Calculated properties

| compound | space group | theory | remark | result |
|---|---|---|---|---|
| Ni2Pd4Ge3 | Amm2 | r2SCAN | - | N(E) within ~0.2 eV of EF 0.299 states/eV per atom |
| La2CrCo3P4 | P-4m2 | rMGGAC | doubtful | N(E) within ~0.2 eV of EF 0.433 states/eV per atom; spin polarization near the Fermi level 14.32 %; maximum spin magnetic moment on a single atom 3.544 μB |
| Nb5Sn | Cmmm | r2SCAN | - | N(E) within ~0.2 eV of EF 0.798 states/eV per atom; modulus of rigidity (Hill average) 53.56 GPa; Hill-averaged Young's modulus 145.4 GPa; polycrystalline Poisson's ratio ν (Hill average) 0.357; polycrystalline longitudinal sound velocity 5.255 km/s; transverse elastic wave velocity in the polycrystal 2.479 km/s |
| Pd6AgAl2 | Fmmm | AM05 | - | N(E) within ~0.2 eV of EF 0.356 states/eV per atom |